Computed values

compound; method; remark; N_↑ − N_↓ (q = +1) [μB]; shortest Au–Se interatomic distance at charge +1 [Å]; Au height above the top atomic layer in charge state +1 [Å]; Bader charge of the Au atom in charge state +1 [e]; N_↑ − N_↓ (q = 0) [μB]; shortest Au–Se interatomic distance at charge 0 [Å]
an adatom of Au on the Se face on free-standing monolayer WSSe (Janus 2H); HSE06; such sites, shapes and spins missed their lab check; 0.0; 2.74; 1.99; 0.25; 1; 2.62